Formula & Symmetry & System & Method & Theoretical lowest direct bandgap [eV] & measured \\
\hline
Ga2Al2N3P & Cmm2 & +1% biaxial strain in the (001) plane & HSE06 & 0.951 & - \\
CuK4RbO2Te & P4/mmm, no. 123 & - & PBEsol & 1.127 & - \\
CaSrNH & R3m, no. 160 & - & PBEsol & 1.869 & - \\
NbBiPb2O6 & R3, no. 146 & lattice parameters set to Sn2BiNbO6 values & HSE06 & 3.529 & - \\
ZnPbSSe & P6_3mc, no. 186 & pressurized to 2 GPa & r2SCAN-L & 1.727 & - \\
1T-HfS2 & P-3m1 & - & DD-r2SCANH & 3.030 & - \\
AlGaSc2N4 & P3m1, no. 156 & - & PBEsol & 2.802 & - \\
zinc-blende BeTe & - & +3.38% shear deformation between [110] and [001] & PBEsol & 3.204 & unstrained BeTe (zinc blende, F-43m): smallest direct gap = 4.1 eV (300 K, optical reflection) \\